vdW-DF3-opt1 gives Pd7Te (Fm-3m) a Hill-averaged Poisson ratio of 0.409, a longitudinal acoustic velocity (polycrystalline average) of 4.389 km/s, an aggregate shear-wave velocity V_S of 1.722 km/s and a Debye characteristic temperature from elastic data of 232.3 K.

DFT (PBEsol) gives TiNi4Pt (F-43m) a Hill-averaged Poisson ratio of 0.293, a longitudinal acoustic velocity (polycrystalline average) of 5.873 km/s, an aggregate shear-wave velocity V_S of 3.179 km/s and a Debye characteristic temperature from elastic data of 464.1 K.